Calculated properties

Si(111) with one H on each top Si atom, etch step (*Si)SiH3 + H(g) → *Si• + SiH4(g) (H• breaking the last Si-Si back bond; once the site has reacted with 2 H2), 1.15 nm² supercell; rev-vdW-DF2//r²SCAN+rVV10 (remark: not checked against measurements; its electronic state is in doubt); reaction energy from the separated reactants to the adsorbed products, before desorption: -2.05 eV; product desorption energy: 0.24 eV
loss of one H atom from adsorbed Si₂H₆ to the Mo(110) surface, leaving SiH₃SiH₂* and H*, at a (CH₃)₃CN precoverage of 1.7 per nm², supercell area of 1.75 nm²; harmonic transition-state theory on RPBE//rev-vdW-DF2 (remark: the saddle is mainly another motion than the bond's breaking); log10 kb (s⁻¹ per site, unit coverages) at 300 °C: -13.2; log10(reaction probability per collision from the gas) at 300 °C, site blocking by the layer ignored: -9.1
MgO (Fm-3m), interstitial Cu; r²SCAN with HSE06 band edges (remark: a lower state may be missing; less sure for a partly filled d or f shell; the host's gap may be too narrow); (2+/+) level relative to the valence band maximum: 1.18 eV; (2+/+) level's depth below the conduction band minimum: 5.36 eV
methylated a-SiO₂ (SiOCH model) with 2.8 Si-CH₃ and 1.4 OH per nm², reaction OH* + MeSO3H → O3SMe* + H2O (MeSO3H = methanesulfonic acid), surface cell area 1.45 nm²; ωB97M-V//r²SCAN+rVV10 with a CCSD(T) cluster correction (remark: r2SCAN+rVV10 missed its lab check on barriers; a higher saddle may lie on the way; a lower path may exist; one patch of a glass that a learned potential made; the saddle covers only part of the step; the slab may have a lower form); ΔE‡ relative to the separated reactants: -0.03 eV
cubic CoSi₂ (#225), (311) surface, outer planes as cut: Si/Si/Co/Si at depths of 0.0/0.8/1.2/1.6 Å; rev-vdW-DF2 (remark: not checked against measurements); E_vac − EF: 4.87 eV; vs lab value: CoSi2 (Fm-3m): work function 4.55 eV (polycrystal)
amorphous Al₂O₃ with 7.2×10¹⁴ OH/cm², reaction C4H10O3P* + H2 → BuPO3H2 + H* at a full inhibitor layer of butylphosphonic acid (bound by BuPO3H2 + OH* → PC4H10O3* + H2O; 5.4 per nm²), at a gas pressure of 10 Pa, in a 1.11 nm² simulation cell; transition-state theory on HSE06-D3(BJ)//r²SCAN+rVV10 (remark: r2SCAN+rVV10 missed its lab check on layers' densities and losses; one patch of a glass that a learned potential made; other bonds change too; the reference surface relaxed to a lower form; the slab has a lower form); Arrhenius activation energy for desorption of the gaseous product at 250 °C: 1.01 eV; log10[k_des(product) (s⁻¹)] at 250 °C: 12.6
non-crystalline InGaZnO₄ formed by cooling at 3 kelvin per picosecond, O atom (bonded to 2 In and 1 Ga at 1.84 to 2.17 Å), melt-quench model no. 1, without defects; HSE06 on r²SCAN geometries (remark: such values missed their lab check; a learned potential made the glass); ¹⁷O quadrupolar coupling constant C_Q: 5.45 MHz
Ca-doped layered hexagonal ZnO (8.33% of cation sites, layers held flat), zero stress, one Zn₄₄Ca₄O₄₈ special quasirandom structure (SQS); r²SCAN+rVV10 (remark: not checked against measurements); a-axis lattice constant: 3.454 Å; cell parameter c: 4.475 Å